crystal, space group, functional, result
MoNBr₂, "Ama2, No. 40", r²SCAN+U+rVV10, computed Eg 2.0 eV
La₃MnPO₃Te(105) surface, "P4/nmm, No. 129", r2SCAN, ionization potential (IP) 3.5 eV
Ti₄Si, "Ibam, No. 72", r2SCAN, formation energy -0.3 eV atom⁻¹
Rh3SbTe5, Cm, r²SCAN+rVV10, formation energy -0.5 eV atom⁻¹
rock-salt BaS, -, "diffusion Monte Carlo on cohesion (with LDA's fixed nodes, against r²SCAN)", diffusion Monte Carlo correction to the cohesive energy -0.03 eV atom⁻¹
Pb₂ZrO₅, "Cc, No. 9", "the learned potential PET-MAD, at its own relaxed structure and not DFT's", V0 (MLIP-relaxed structure) 14.69 Å3/atom; MLFF-predicted E_form after MLFF relaxation -1.950 eV atom⁻¹; MLIP energy above competing phases (MLIP-relaxed structures) 152 meV/atom
YPtGe, "Imm2, No. 44", r2SCAN, energy released on N₂ uptake 2.50 eV per molecule; first-step N₂ uptake by mass 2.0 %
WO, P-3m1, r2SCAN, cell volume per atom 13 Å3/atom